hydroxyl-covered monoclinic HfO2(-111) with OH densities of 2.3 nm⁻² (terminal) and 2.3 nm⁻² (bridging), surface Hf atom (bonded to 6 O, and to S of the adsorbate; 1.8 Å below the adsorbate-free surface's top heavy atom) beside intact adsorbed HexSH, surface concentration Γ = 0.76 nm⁻²
functional: r²SCAN ΔSCF on r²SCAN+rVV10 geometries
remark: its lab check passed, but had no case like this; less sure for a transition metal in a compound
Hf 4f7/2 chemical shift referenced to the substrate's own Hf 4f7/2 line: 0.07 eV
Hf 4f7/2 initial-state shift vs. the substrate line: 0.09 eV
ΔBE_final(Hf 4f7/2) vs. substrate peak: -0.02 eV